Simulation summary

Formula  Case  Functional  Remark  Ru 3d5/2 core-level binding energy relative to E_F (calibrated against one experimental peak) [eV]  E_B(Ru 3d5/2) − E_B(substrate Ru 3d5/2) [eV]
pristine Ru(0001)  surface Ru atom (bonded to 9 Ru, and to Cl of the adsorbate; level with the adsorbate-free surface's top heavy atom; one of 3 alike) beside reacted SiHCl3 (split into Cl2Si (on Ru), H (on Ru) and Cl (on Ru)), coverage 0.99 per nm²  RPBE ΔSCF on r2SCAN+rVV10 geometries  its lab check passed, but had no case like this; other products may be lower  279.76  -0.24